Calculated properties

crystal & case & theory & remark & energy of the crystal that it was cut from relative to the bulk monoclinic (P21/c) phase [meV per cation] \\
\hline
a free-standing (011) film of 7 cation layers cut from polar orthorhombic (Pca21) HfO2 & polar axis c, bare & PBEsol on r2SCAN+rVV10 geometries & not checked against measurements & 60.0 \\
vacuum-separated Hf$_{0.5}$Zr$_{0.5}$O$_{2}$ (010) slab containing 2 cation planes and constructed from the non-centrosymmetric orthorhombic structure (space group Pca2_1) & polar axis c, Hf and Zr in alternate planes, in-plane lattice relaxed, with areas as cut, bare & r2SCAN on r2SCAN+rVV10 geometries & not checked against measurements & 54.6 \\
a free-standing (101) film of 4 cation layers cut from polar orthorhombic (Pca21) ZrO2 & polar axis c, 1×2 cell, with 1 × (O²⁻ added on the positive face and O²⁻ taken off on the negative face) per 74 Å² cell & PBEsol on r2SCAN+rVV10 geometries & not checked against measurements & 52.3 \\